Computed values

We ran rev-vdW-DF2 on N substituting for one Ru atom at a depth of 4.2 Å in Al/Ru-terminated RuAl(110) (N moves off-site on relaxation) (remark: this method missed its lab check on pure metals) and found that its substitution energy of N for Ru (N referenced to gas-phase NH$_{3}$ minus 3/2 H$_{2}$, Ru to solid Ru) is 2.60 eV. When Al on Ga's site next to N on O's site in InGaZnO4 in P2/m (Ga and Zn ordered in rows, charge +2, C1 but nearly Cs symmetry) is calculated with PBEsol at r2SCAN's lattice (remark: the defect has a further local mode, which wasn't calculated), the nitrogen–oxygen bond distance in the defect center is 1.396 angstrom and the mean separation of the defect's aluminum atom from 3 neighbouring oxygen atoms is 1.789 angstrom. When CrO$_{4}$²⁻ (aq) (tetrahedrally coordinated, S = 0 state) is calculated with ωB97M-V/SMD//B3LYP-D4 with no outer waters, the highest occupied MO energy is -9.388 eV, the LUMO energy level (E$_{LUMO}$, potentially a diffuse state) is 0.696 eV, the solvation energy from a continuum solvent model is -964.3 kJ mol⁻¹ and the dipole moment (origin at the center of mass) is 0.00 D. We ran r2SCAN meta-GGA on a defect pair of a H interstitial defect and Si substituting for B (H$_{\mathrm{i}}$–Si$_{\mathrm{B}}$) in h-boron nitride in P6$_{3}$/mmc, no. 194 (at the measured lattice, charge 0, C3v symmetry, local vibrational mode: the only one, mainly a stretch of Si-H) and found that its 1D anharmonic fundamental frequency along this mode is 2490 cm^-1, its anharmonic first-overtone frequency is 4938 cm^-1, its anharmonic fundamental frequency with H replaced by D is 1795 cm^-1, its frequency ratio r = ω_H/ω$_{D}$ including anharmonicity is 1.387 and its relative anharmonic shift from the harmonic wavenumber is -1.8 %.